Crystal	Space group	System	Theory	Remark	Result
low-density amorphous structure of InGaZnO4 at 4.75 grams per cubic centimetre	-	O atom (neighbours Ga at 1.88 Å (which has 4 O), Ga at 1.95 Å (4 O), Ga at 2.02 Å (4 O); 1.68 Å from the defect) at an O vacancy (charge +2; the missing O was bonded to 1 In and 2 Ga; nearest metals Ga at 1.9 Å, Ga at 2.0 Å, In at 2.4 Å, Ga at 3.3 Å and Ga at 3.5 Å)	r²SCAN ΔSCF	not checked against measurements; a learned potential made the glass; without the cell's charged background, about 0.2 eV higher per unit of positive charge	core-level O 1s binding-energy shift (relative to its element's mean in the defect-free film) 1.09 eV
alpha-quartz SiO2	P3221	F on O's site next to interstitial H, charge 0, atom: O with 2 Si at 1.59 to 1.60 Å, 2.4 Å from the defect	HSE06 ΔSCF on r²SCAN geometries	such values missed their lab check	core-level O 1s binding-energy shift (relative to the perfect crystal) -0.23 eV